DFT results

| Compound | Space group | System | Method | Remark | Result |
|---|---|---|---|---|---|
| Ga2SiS | I-42d | - | r2SCAN meta-GGA | signs depend on the cell's orientation | second-harmonic coefficient (d14) -71.2 pm/V |
| Na6MnS4 | P6_3mc | - | r2SCAN and HSE06 | - | strongest infrared line 195 cm-1; strongest infrared line's intensity 428 km/mol; total infrared intensity 2349 km/mol; highest polar longitudinal frequency 338 cm-1 |
| Na2MoO3(SeO3) | P2_13 | - | r2SCAN meta-GGA | - | mean on site force constant (Na) 42 N/m; mean on site force constant (Mo) 826 N/m; mean on site force constant (Se) 549 N/m; mean on site force constant (O) 251 N/m |
| HfTiO4 | I-4m2 | - | r2SCAN meta-GGA | - | volume 13 Å³/atom |
| pyrite-type nickel diarsenide | Pa-3 | p-type conduction | HSE06 with spin–orbit coupling | - | highest power factor over relaxation time (300 K) 15 ×10¹⁰ W/(m K² s); highest power factor over relaxation time (600 K) 45 ×10¹⁰ W/(m K² s); highest power factor over relaxation time (900 K) 66 ×10¹⁰ W/(m K² s) |
| Mg2GeO4 | Fd-3m | - | r2SCAN meta-GGA | - | strongest Raman line 771 cm-1; strongest Raman line percent of area 62; strongest Raman line efficiency 97 ×10⁻⁹ per cm per sr; total Raman efficiency 160 ×10⁻⁹ per cm per sr; mean electronic permittivity 3.17 |
| Ca5Al2P6 | Pbam | - | r2SCAN meta-GGA | without LO-TO splitting | highest zone-center phonon frequency 448 cm-1 |
| Ba2WO5 | Pnma | p-type conduction | HSE06 with spin–orbit coupling | The holes are so heavy that they may hop rather than move in bands, which the calculation assumes | Seebeck coefficient at 900 K (doping 1e+18 per cm³) 843 μV/K; Seebeck coefficient at 900 K (doping 1e+19 per cm³) 645 μV/K; Seebeck coefficient at 900 K (doping 1e+20 per cm³) 447 μV/K; Seebeck coefficient at 900 K (doping 1e+21 per cm³) 248 μV/K |